Q: What does r2SCAN+rVV10 give for the (001) surface plane of monoclinic InHf3S6 in Cm?
A: The surface energy is 0.2 J/m2.